Simulation summary

amorphous HfO2 with 6.7 OH per nm², reaction O-H* + Mo(cht)(CO)3 → O-Mo(CO)3(cht·H)* (Mo(cht)(CO)3 = tricarbonyl(cycloheptatriene)molybdenum), 1.19 nm² cell by optB88-vdW//r2SCAN+rVV10 (remark: r2SCAN+rVV10 missed its lab check on barriers; a higher saddle may lie on the way; a lower path may exist; one patch of a glass that a learned potential made) => activation energy from the adsorbed state 1.68 eV, E_TS − E(separated reactants) 0.38 eV
pristine TiN(100), reaction MoO2Cl2 → MoO2Cl2* (between the inhibitors) at a full inhibitor layer of butanoic acid (bound by nPrCOOH → C4H7O2* + ½ H2; 5.6 per nm²), less one molecule per cell,, A = 1.78 nm² per cell by optB88-vdW//r2SCAN+rVV10 (remark: not checked against measurements; the adsorbed precursor is ionized, so this holds only at about one per cell; the top may be a constrained point on the way into the layer) => activation energy from the adsorbed state 0.17 eV